{"compound": "a Si vacancy near the interface of SiO2 on Si0.75Ge0.25(001) strained to Si", "system": "3.5 Å into the Si0.75Ge0.25 from interface 1, at a site bonded to 1 Ge + 3 Si", "method": "DFT-r2SCAN", "remark": "one site in one model; a nearby site is lower; a lower state of another sort isn't counted; includes a wider rearrangement of the stack; not converged with the cell's size; the same calculation in HSE06 missed its lab check", "thermodynamic charge transition level ε(0/-1) referenced to the Si₀.₇₅Ge₀.₂₅ valence band maximum [eV]": 0.24, "thermodynamic charge transition level ε(-1/-2) referenced to the Si₀.₇₅Ge₀.₂₅ valence band maximum [eV]": 0.55}
{"compound": "Si vacancy near the interface of coherently strained Si₀.₇₅Ge₀.₂₅ on a Si(001) substrate", "system": "3.4 Å into the Si from interface 1", "method": "HISS", "remark": "one site in one model; one charge is only metastable; the same calculation in HSE06 missed its lab check", "thermodynamic charge transition level ε(+2/+1) referenced to the Si₀.₇₅Ge₀.₂₅ valence band maximum [eV]": -0.09}